formula & case & method & Ge–H distance to the leaving group [angstrom] & imaginary frequency magnitude [cm^-1] & r(Ge–O, forming) [angstrom] & angle of the bond being formed to the leaving-group bond [degrees] \\
\hline
the first transition state in the aqueous oxidation of the Ge-H bond of Ge(SiH3)F2-H (a cluster model of SiGe) by peracetic acid & 3 further explicit waters, etchant at 1 mol/L, multistep oxidation; at this point: Ge-O forms and H transfer & B3LYP-D4/C-PCM & 1.530 & 461 & 2.258 & 80 \\